* bare (111)-oriented iridium surface, surface Ir atom (bonded to 9 Ir, and to Co of the adsorbate; level with the adsorbate-free surface's top heavy atom; one of 3 alike) beside reacted CoCp(CO)2 (split into C5H5Co (on Ir) and 2 × CO (on Ir)), surface concentration Γ = 0.98 nm⁻²: r2SCAN on r2SCAN+rVV10 geometries (remark: other products may be lower) ground-state Bader charge of Ir -0.12 e, Ir Bader charge (core-hole state, incl. hole charge) -0.28 e, spread of initial-state Ir 4f7/2 binding-energy shifts over like sites (maximum minus minimum) 0.10 eV